Calculated properties

One impact of a neutral 75 eV Ar atom on clean Si(100)-p(2×2) (buckled dimers) + 13.5 F/nm² (θi = 0°, aim point 0.1 Å off the centre of the largest gap between the top atoms, impact parameters 1.44 Å to F (0.5 Å below the top) and 0.89 Å to Si (3.5 Å below the top), T = 0 K, depth zero at the host's topmost atom and positive inward) was studied in r2SCAN molecular dynamics (remark: the slab is thin for this impact; one trajectory, not a mean), where its depth of the projectile (at 511.3 fs) equals 4.39 Å.